Calculated properties

r2SCAN+rVV10 run on ITe4Y5 (No. 87) finished: density = 6.06 g/cm³, energy above competing phases = 94 meV/atom, cohesive energy = 4.72 eV/atom, states at Fermi level = 0.59 per eV per atom
r2SCAN+U run on zinc germanate (Zn2GeO4) (No. 74) finished: density = 6.08 g/cm³, energy above competing phases = 27 meV/atom; vs experiment: Zn2GeO4 (hexagonal, R-3): density 4.82 g/cm³
r2SCAN run on TiTa2C2 (C2/c) finished: density = 11.37 g/cm³, energy above competing phases = 121 meV/atom, cohesive energy = 7.90 eV/atom, states at Fermi level = 0.55 per eV per atom
r2SCAN run on GaIrTi6 (No. 200) finished: density = 7.14 g/cm³, energy above competing phases = 9 meV/atom, cohesive energy = 5.23 eV/atom, states at Fermi level = 0.65 per eV per atom
r2SCAN+U run on O7Sc3W (No. 20) finished: density = 5.69 g/cm³, energy above competing phases = 76 meV/atom
r2SCAN run on Ac4LaPt4 (No. 12) finished: density = 11.34 g/cm³, energy above competing phases = 61 meV/atom, cohesive energy = 5.64 eV/atom, states at Fermi level = 0.74 per eV per atom
r2SCAN run on Al3AuHf2 (No. 166) finished: density = 10.19 g/cm³, energy above competing phases = -22 meV/atom, cohesive energy = 5.08 eV/atom, states at Fermi level = 0.44 per eV per atom
r2SCAN run on CoSiV (No. 62) finished: density = 6.41 g/cm³, energy above competing phases = -32 meV/atom, cohesive energy = 5.24 eV/atom
PBEsol run on Sr2Cu2ZnO2S2 (I4/mmm) finished: density = 5.61 g/cm³, energy above competing phases = 73 meV/atom
r2SCAN run on Ga3Th4Zn (No. 38) finished: density = 9.71 g/cm³, energy above competing phases = 6 meV/atom, cohesive energy = 4.72 eV/atom, states at Fermi level = 0.62 per eV per atom
r2SCAN+rVV10 run on Bi6IO12 (No. 148) finished: density = 8.82 g/cm³, cohesive energy = 3.80 eV/atom
r2SCAN+rVV10 run on Bi4CaTi3 (No. 69) finished: density = 8.81 g/cm³, energy above competing phases = -59 meV/atom, cohesive energy = 3.87 eV/atom, states at Fermi level = 0.33 per eV per atom
r2SCAN run on TaNb2VTe8 (P-3m1) finished: density = 7.02 g/cm³, energy above competing phases = 49 meV/atom, cohesive energy = 4.10 eV/atom, states at Fermi level = 0.54 per eV per atom
r2SCAN run on In3O2Sr7 (No. 139) finished: density = 4.31 g/cm³, energy above competing phases = 80 meV/atom, cohesive energy = 3.35 eV/atom, states at Fermi level = 0.58 per eV per atom
r2SCAN run on CeSc3(BO3)4 (R32) finished: density = 3.83 g/cm³, energy above competing phases = -6 meV/atom, cohesive energy = 7.03 eV/atom
LDA run on D023-Ga3Zr (No. 139) finished: density = 7.68 g/cm³, energy above competing phases = -69 meV/atom, states at Fermi level = 0.22 per eV per atom
r2SCAN run on Ca4O5Zn (No. 79) finished: density = 3.90 g/cm³, energy above competing phases = 61 meV/atom, cohesive energy = 5.24 eV/atom
r2SCAN+rVV10 run on Ga3Se4 (P-43m) finished: density = 4.93 g/cm³, energy above competing phases = 141 meV/atom, cohesive energy = 3.39 eV/atom, states at Fermi level = 0.36 per eV per atom
r2SCAN run on AlFe4Y (No. 216) finished: density = 6.26 g/cm³, energy above competing phases = 137 meV/atom, cohesive energy = 4.42 eV/atom, states at Fermi level = 1.06 per eV per atom
PBEsol run on ErAu2In (Fm-3m) finished: density = 14.03 g/cm³, energy above competing phases = -23 meV/atom, states at Fermi level = 0.39 per eV per atom
r2SCAN+rVV10 run on B3 magnesium oxide finished: density = 2.83 g/cm³, energy above competing phases = 171 meV/atom, cohesive energy = 5.19 eV/atom; vs experiment: MgO (Fm-3m): density 3.5 g/cm³ (theoretical density), cohesive energy 5.39 eV per atom
r2SCAN+rVV10 run on CTeY2 (No. 194) finished: density = 5.91 g/cm³, energy above competing phases = -40 meV/atom, cohesive energy = 5.83 eV/atom, states at Fermi level = 0.09 per eV per atom
r2SCAN+rVV10 run on TbTe (Fm-3m) finished: density = 8.19 g/cm³, energy above competing phases = 34 meV/atom, states at Fermi level = 0.53 per eV per atom
r2SCAN run on apatite-type strontium fluorovanadate finished: density = 4.13 g/cm³, energy above competing phases = -23 meV/atom, cohesive energy = 5.99 eV/atom